At the ωB97M-V//ωB97X-D3(BJ) level, gaseous LaEt2(NH2) (name: amidodiethyllanthanum) shows a lanthanum 6s content of the orbital containing the added electron in the relaxed negative ion of 41 %, a lanthanum 5d content of the orbital containing the added electron in the relaxed negative ion of 22 %, a proportion of the additional electron's orbital in the relaxed negative ion not described by the free atoms' occupied shells of 33 % and a root-mean-square (RMS) radius of the orbital occupied by the extra electron in the geometry-optimized anion of 3.3 angstrom.